Task: estimate the r2SCAN meta-GGA result for Zn₂InSbO₆ (space group R3, No. 146).
Answer: highest longitudinal piezoelectric constant e 0.90 C/m2, piezoelectric coefficient d33 maximized over crystal orientation 4.5 pC/N, maximum shear piezoelectric coefficient d 7.5 pC/N, abs(dh) 4.0 pC/N, piezoelectric voltage constant g33 maximized over crystal orientation 34.7 mV m/N and largest squared electromechanical coupling coefficient for thickness vibration 2.1 %